DFT results

derived from the Bethe-Salpeter equation (on r²SCAN's bands, from G0W0's gap), with any spin-orbit correction run on K3NbO4 [P2/c], gap: G0W0 finished: photon energy of the first bright exciton, with its try's spin-orbit shift = 4.54 eV
the Bethe-Salpeter equation (on r²SCAN's bands, from G0W0's gap), with any spin-orbit correction run on AgMg2AlS4 [I-42m] finished: photon energy of the first bright exciton, with its try's spin-orbit shift = 4.12 eV